Simulation summary

tetragonal Li4Sr4Bi3Sb (lithium strontium bismuth antimonide) (I4mm) by r2SCAN → speed of sound (shear waves, polycrystal) 2.107 km s⁻¹, Debye temperature derived from elastic moduli 225.5 K
tetragonal La4AsTe7 (P-4m2), Te(i) (q = 0), supercell of 24 atoms by PBEsol (remark: doubtful) → density of states within about 0.4 eV of the Fermi energy 0.332 states/eV per atom
monoclinic Au-Al compound Au8Al (C2/m) by PBEsol → density of states within about 0.2 eV of the Fermi energy 0.299 states/eV per atom
cubic Ta-In compound Ta3In (Pm-3n), Ta(In) (q = 0), supercell of 32 atoms by HSE06 → density of states within about 0.4 eV of the Fermi energy 0.901 states/eV per atom